First-principles data

monoclinic HfO2 [P21/c], interstitial H next to interstitial N, net spin 1 μB at charge +1 and 0 μB at charge 0, in a metastable form at charge 0 by HSE06 (remark: one charge is never the lowest (negative U); the host also self-traps holes; such barriers missed their lab check, and real ones can be far lower) → Eb,p (classical, CC diagram, q = 0 before capture) 0.13 eV, Marcus-theory energy barrier to hole capture, initial charge 0 0.08 eV
GaN, Ga-site Cu, net spin 3 μB at charge +1 and 2 μB at charge 0 by HSE06 (remark: such barriers missed their lab check, and real ones can be far lower) → Eb,p (classical, CC diagram, q = 0 before capture) 0.00 eV, Marcus-theory energy barrier to hole capture, initial charge 0 0.00 eV
β-Si3N4, Si-site Pd, net spin 2 μB at charge -2 and 1 μB at charge -3 by r²SCAN (remark: one vibration describes it poorly; such barriers missed their lab check, and real ones can be far lower) → Eb,p (classical, CC diagram, q = -3 before capture) 2.36 eV, Marcus-theory energy barrier to hole capture, initial charge -3 0.94 eV
Si, substitutional Re atom, net spin 1 μB at charge 0 and 0 μB at charge -1 by r²SCAN (remark: from an extrapolated curve; such barriers missed their lab check, and real ones can be far lower) → Eb,p (classical, CC diagram, q = -1 before capture) 0.17 eV
alpha-quartz SiO2 [P3_221], H interstitial, net spin 0 μB at charge +1 and 1 μB at charge 0 by HSE06 (remark: one charge is never the lowest (negative U); the carrier changes its orbital on the way; one vibration describes it poorly; such barriers missed their lab check, and real ones can be far lower) → Eb,p (classical, CC diagram, q = 0 before capture) 0.04 eV